Computed values

O vacancy in the vicinity of the a-SiO2/a-La2O3 interface, at a depth of 3.1 Å in amorphous La2O3 from interface 1; HSE06 (remark: one site in one model; the glass itself may hold the carrier; this method missed its lab check); transition level above valence band of amorphous La2O3 (+1/0): 4.14 eV; transition level above valence band of amorphous La2O3 (0/-1): 4.39 eV
Mo45Si30N25 in the amorphous state, static configuration from a melt quench; PBEsol + Kubo-Greenwood (remark: the same calculation in r2SCAN missed its lab check on glasses; quenched so fast that a real film may be bonded otherwise; a learned potential made the glass); residual resistivity: 230 μΩ cm
niobium volume diffusion in crystalline fcc rhodium; r2SCAN (remark: this method missed its lab check); energy of the substitutional Nb above the most stable state of Nb there: 0.00 eV; energy of the pair of substitutional Nb and a vacancy on Rh sites above the most stable state of Nb there: 1.70 eV
gas-phase reaction RhClI2 + HI → RhI3 + HCl; ωB97M-V//ωB97X-D3(BJ); Eckart tunneling factor at the highest transition state (100 °C): 1; Eckart tunneling factor at the highest transition state (200 °C): 1; Eckart tunneling factor at the highest transition state (300 °C): 1; Eckart tunneling factor at the highest transition state (400 °C): 1
InAl3As4 [P-43m], Ge_As center, alloy with an ordered atomic arrangement; DD-RSH-CAM (remark: this method missed its lab check); lowest stable charge: -1 e
CH2CHCH adsorbed on a silicon-terminated NiSi2(111) slab precovered with 7.8 oxygen atoms per nm², simulation cell of 1.15 nm² in the surface plane; rev-vdW-DF2 (remark: this method missed its lab check on clean surfaces; the surface itself rearranges; the layer rearranges into a lower form than its reference; the layer has a lower arrangement that the search missed; the search may have missed a lower arrangement of the layer; may include a further rebuilding of the surface); formation energy (against CH4(g) and H2(g)): 3.61 eV; change in adsorption energy from the clean surface (positive if weaker): 0.89 eV
decomposition of chemisorbed or physisorbed CH3CH2CH2C to surface-bound CH3CH2CHC and H on Co/Si-terminated CoSi2(110); RPBE//rev-vdW-DF2 (remark: not checked against measurements); reaction energy (each species adsorbed separately): 0.36 eV
initially bare Mo(100), then modified (added F: 5.1 per nm²), recoil ejection of MoF from the surface, kick along the outward normal to the group MoF as a whole with ligands that it shared with its neighbours, which has 9 Mo-Mo and 1 F-Mo bonds to the surface and whose Mo lies 1.48 Å below the highest atom, 0.79 nm² cell at 0 K, one trajectory after a recoil of 7.331 eV; r2SCAN molecular dynamics; gain in potential energy (at 15.75 fs): 1.22 eV; gain in potential energy (at 32.95 fs): 2.67 eV; gain in potential energy (at 52.31 fs): 3.89 eV; gain in potential energy (at 75.2 fs): 4.96 eV; gain in potential energy (at 104.62 fs): 5.68 eV; gain in potential energy (at 140.58 fs): 6.08 eV
TiB2 [P6/mmm], Ir interstitial migration; r2SCAN; Bader charge of Ir (in the lowest state): -1.61 e; magnetic moment of Ir (in the lowest state): 0 μB; relaxation volume (in the lowest state): 26.7 Å³; shortest Ir-B distance (in the lowest state): 1.97 Å; shortest Ir-Ti distance (in the lowest state): 2.49 Å
indium zinc oxide (amorphous, 5 In per 1 Zn), O atom (neighbours Zn at 2.01 Å (which has 4 O), In at 2.09 Å (6 O), In at 2.13 Å (6 O), In at 2.35 Å (6 O)), no defects, quench #1, broadening = 1 eV, energy calibrated to expt. ZnO peak; LAK with a full core hole on r2SCAN geometries (remark: not checked against measurements; a learned potential made the glass); peak cross-section of the O K-edge absorption (1st of 2 peaks): 0.96 Mb; peak cross-section of the O K-edge absorption (2nd of 2 peaks): 0.86 Mb
Er-doped rutile TiO2 with 1 Er replacing Ti and 1 interstitial H per 16 formula units, energetically preferred among sampled configurations, mechanically free, P1 structure; r2SCAN+rVV10 (remark: not checked against measurements; the rutile cell can't hold a distortion that may lower it; 4f levels left out); share of O in the valence band edge: 0.97; share of Ti in the conduction band edge: 0.95; share of O in the conduction band edge: 0.05
BN [F-43m], recoiling N atom, bonded to 4 B, 184-atom cell at 0 K, kicked about 3° off [110], 33° from pointing at a bonded neighbour, on a line that passes 0.1 Å from the N atom 2.5 Å ahead, one trajectory after a recoil of 29.7 eV; r2SCAN (remark: not checked against measurements); energy stored in the relaxed damage: 14.58 eV
α-Al2O3(0001) slab with a fluorinated surface holding 15.3 F per nm², ligand transfer F* + SiBr4 → Br* + SiFBr3, which hands Br to a top Al atom (originally bonded to 3 O and 3 F), lateral cell area of 1.37 nm²; ωB97M-V//r2SCAN+rVV10 (remark: not checked against measurements; a surface atom is also pulled from its site); reaction energy (from the separated reactants to the adsorbed products, before desorption): 1.76 eV
orthorhombic (Pca2_1) HfO2(001) ferroelectric capacitor with W-terminated WN(0001) electrodes at zero bias, single-domain slab with 8 cation planes, WN in the NiAs structure strained to fit it, atomically abrupt interfaces, polarization measured from the cubic fluorite structure; PBEsol with a finer k-mesh on r2SCAN+rVV10 geometries (remark: the same calculation in r2SCAN+rVV10 missed its lab check; the electrode is strained by up to 6.7%; includes any change in the interface's bonding); change in the electron barrier on polarization switching (pointing away from the electrode minus toward it): -0.50 eV
a free-standing (100) film of 6 cation layers cut from antipolar orthorhombic (Pbca) Hf0.5Zr0.5O2, indexed on a 10.0 × 5.2 × 5.1 Å cell, Hf and Zr in alternate planes, with 2 × (O added as a peroxide) on each face per 27 Å² cell; r2SCAN+rVV10 (remark: not checked against measurements); effective coordination number in cation layer 1 (counted from the surface, mean of both faces): 6.5; effective coordination number in cation layer 2 (counted from the surface, mean of both faces): 6.7; effective coordination number in cation layer 3 (counted from the surface, mean of both faces): 6.8
gaseous Nb(tBu)Cl4, name: (tert-butyl)tetrachloroniobium; G0W0@ωB97X-D3(BJ)//ωB97X-D3(BJ) (remark: not checked against measurements); binding energy of occupied level 13 (counted from the highest, with levels of like energy grouped): 15.7 eV; binding energy of occupied level 14 (counted from the highest, with levels of like energy grouped): 16.2 eV; binding energy of occupied level 15 (counted from the highest, with levels of like energy grouped): 18.6 eV; binding energy of occupied level 16 (counted from the highest, with levels of like energy grouped): 22.9 eV; binding energy of occupied level 17 (counted from the highest, with levels of like energy grouped): 24.5 eV; binding energy of occupied level 18 (counted from the highest, with levels of like energy grouped): 25.2 eV
polar orthorhombic HfO2 (space group Pca2_1) with 6.25% of the cations replaced by Si and 6.25% by Sn, stress-free cell, one SQS of composition Hf28Si2Sn2O64, uniform +P to -P reversal, polar ↔ spacer layers; r2SCAN+rVV10 (remark: not checked against measurements; the polar phase is strongly distorted); switching barrier: 18.8 meV per formula unit; energy of the reversed state relative to the start, with the dopants left in place: -4.2 meV per formula unit; spontaneous polarization (half the charge switched along c): 32.2 μC/cm²
bixbyite In2O3 [Ia-3], Ga on In's site next to a vacancy of In, on the In site with 6 O neighbours at a mean 2.19 Å and the In site with 6 O neighbours at a mean 2.19 Å, net spin 1 μB at charge -2 and 0 μB at charge -3, in a metastable form at charge -3; r2SCAN (remark: one charge is never the lowest (negative U); the host also self-traps holes; such barriers missed their lab check, and real ones can be far lower); Marcus capture barrier (hole capture at charge -3): 0.13 eV
B at the Σ = 9 (114)[1-10] symmetric tilt grain boundary in fcc Ir, interstitial solute, areal density 0.8 nm⁻²; r2SCAN + Landauer transport (remark: this method missed its lab check on pure metals' clean boundaries; a lower structure may exist; may not be converged); specific resistance added to the clean boundary's: -0.019 fΩ m²; specific resistance: 0.531 fΩ m²; mean electron reflection probability: 52.1 %; Landauer conductance per area: 0.9799 ×10¹⁵ S/m²
polar Pca2₁ phase of HfO2 doped with C on 1.56% of anion sites and compensated by vacancies on 1.56% of O sites, σ = 0, Hf32CO62 cell, uniform +P → tetragonal → −P switching; PBEsol (remark: the same calculation in r2SCAN+rVV10 missed its lab check; real films switch at far lower fields); intrinsic coercive field from the path's steepest slope (forward): 13.0 MV/cm; intrinsic coercive field from the path's steepest slope (backward): 12.3 MV/cm
polar orthorhombic HfO2 (space group 29) with cation-site La at 6.25% and compensating O vacancies on 1.56% of the O sublattice, (111) layer under equibiaxial strain of +1%, one Hf30La2O63 special quasi-random cell, domain-wall-free switching with interchange of spacer and polar sublayers; HSE06 on r2SCAN+rVV10 geometries; calculated band gap (at the transition state): 5.22 eV
fluorinated m-ZrO2(-111) at 18.0 F/nm², etch step *ZrF4 + HCl(g) → *ZrF4-Cl + H (on 1 O), where Cl is shared with Zr (HCl splitting its H-Cl bond), initial-state d(Zr–O) = 1.97, 1.99, 2.24 Å, d(Zr–F) = 2.02, 2.07, 2.16, 2.36 Å, 1.33 nm² surface cell; r2SCAN+rVV10 (remark: the surface is metastable, as it has a lower form); zero-point correction to the adsorption energy before reaction: 0.06 eV
solid C6H18Cl2NSbSi2 (SMILES C[Si](C)(C)[N]([Sb]([Cl])[Cl])[Si](C)(C)C), molecular crystal, space group P32, 9 formula units per primitive cell; rev-vdW-DF2; shortest intermolecular Cl-H contact: 2.72 Å
amorphous 10:1:1 indium-gallium-zinc oxide, O atom (neighbours In at 2.04 Å (which has 5 O), In at 2.07 Å (5 O), In at 2.15 Å (6 O); 2.74 Å from the defect) at an O vacancy holding one H (charge -1; as H on metal; the missing O was bonded to 3 In and 1 Zn; nearest metals In at 2.1 Å, In at 2.1 Å, Zn at 2.2 Å, In at 2.6 Å and Zn at 3.7 Å); LAK on r2SCAN geometries (remark: such values missed their lab check; a learned potential made the glass; it may ionize in a larger cell; metals trap two of the electrons, and in HSE06 such forms are almost never as stable as charge +1; the sign means little, as η is near 1); quadrupole coupling C_Q of ¹⁷O: -4.17 MHz; field-gradient asymmetry η: 0.99
dimerized Si0.5Ge0.5(100)-(2×1) with all dimer atoms singly capped by chlorine, etch step H(g) → H (on the site's neighbour Ge), with the surface's Si-Ge parted (the first reaction of H• near the Si-Ge back bond of (*Ge)2SiCl2; once the site has reacted with 1 Cl2), near the site: one Ge that starts bonded to Si at 2.37, Si at 2.39, Si at 2.42 and Ge at 2.47 Å, 1.22 nm² cell; r2SCAN+rVV10 (remark: includes the strain of a crowded layer; one random arrangement of the alloy); zero-point correction to the adsorption energy before reaction: 0.03 eV; zero-point correction to the reaction energy (from the separated reactants to the product): 0.18 eV
MgZnO2 [Pmc21], P_Mg center, ordered alloy, elemental reference states for all atomic chemical potentials; HSE06 (remark: not checked against measurements); formation energy with Fermi level in mid gap: 0.49 eV; most stable charge with Fermi level in mid gap: 3 e; formation energy with Fermi level at valence band top (charge +3): -5.31 eV; formation energy with Fermi level at valence band top (charge +2): -2.19 eV; formation energy with Fermi level at valence band top (charge +1): 1.19 eV
monoclinic Ga2O3, Br_O center, O site (CN = 3, two octahedral Ga neighbors), defect charge +1, defect density 1e20 cm^-3, carrier scattering of phonons excluded, mean over crystal directions; PBEsol (partly with r2SCAN force constants) + T-matrix and Boltzmann transport (remark: the same calculation in r2SCAN missed its lab check on dopants that give free carriers; the defect's scattering is probably a little low); lattice thermal conductivity at 200 K: 20.9 W/(m K); lattice thermal conductivity at 400 K: 10.5 W/(m K); lattice thermal conductivity at 600 K: 7.10 W/(m K)
the gas-phase protolysis PtF6 + HBr → PtBrF5 + HF; PBE0-D3(BJ)//ωB97X-D3(BJ) (remark: the same calculation in ωB97M-V missed its lab check on transition metals' reaction enthalpies; strong spin-orbit coupling is left out); reaction enthalpy at 298 K: -121.9 kJ/mol
Al(N(CH3)2)2(iPr-amd) adsorbed on Al/Cu-terminated η2-CuAl(001) (axes b < c < a), iPr-amd: N,N'-diisopropylacetamidinate; detailed balance with unit sticking on r2SCAN+rVV10//rev-vdW-DF2 (remark: the same calculation in rev-vdW-DF2 missed its lab check on binding energies); log10 of the desorption rate constant in s⁻¹ (200 °C): -7.1; log10 of the desorption rate constant in s⁻¹ (300 °C): -2.0; log10 of the desorption rate constant in s⁻¹ (400 °C): 1.5
CuAu-I ordered InGaAs2 [P-4m2], Si on In's site next to a vacancy of In, In and Ga in alternate (001) planes (the real alloy is mostly random), charge -1, Cs symmetry, local vibrational mode: the 3rd highest of 3; r2SCAN (remark: a nearby empty level may soften the modes too much); isotope shift of the harmonic wavenumber (³⁰Si in place of ²⁸Si at the defect's Si): -9.2 cm-1
polar Pca2₁ phase of Hf0.5Zr0.5O2 doped with N on 3.12% of anion sites and compensated by vacancies on 1.56% of O sites, (111) layer biaxially strained by +2%, one Hf16Zr16O61N2 quasirandom cell, no configurational averaging; r2SCAN+rVV10 (remark: not checked against measurements); lattice constant a: 5.302 Å; lattice constant b: 5.085 Å; lattice constant c: 5.110 Å
Al-site Si at the coincidence interface of RuAl(110) on O-terminated α-quartz SiO2(0001), most compressed Al site substituted (one solute per 1.26 nm²), 10:6 commensurate cells, misorientation 0°, SiO2 strains 1.1% and -1%; r2SCAN (remark: not checked against measurements; an idealized interface, with no sites tried inside the SiO2; the partner has distorted; may not be fully relaxed; the host has moments that may be an artifact; the interface was relaxed in a higher electronic state); segregation energy from a substitutional site in bulk RuAl (negative if bound): 1.45 eV